Computed values

r2SCAN meta-GGA predicts that tetragonal CeRh2Si2 (space group I4/mmm, No. 139) has a states at the Fermi level per eV per atom of its element (Ce 5d) of 0.53, a states at the Fermi level per eV per atom of its element (Ce 4f) of 1.40, a states at the Fermi level per eV per atom of its element (Rh 4d) of 0.42 and a states at the Fermi level per eV per atom of its element (Si 3p) of 0.19. r2SCAN meta-GGA predicts that Ta4GaC2S (space group P-6m2) has a states at the Fermi level per eV per atom of its element (Ta 5d) of 0.45, a states at the Fermi level per eV per atom of its element (Ga 4s) of 0.036, a states at the Fermi level per eV per atom of its element (Ga 4p) of 0.13, a states at the Fermi level per eV per atom of its element (C 2p) of 0.076 and a states at the Fermi level per eV per atom of its element (S 3p) of 0.090.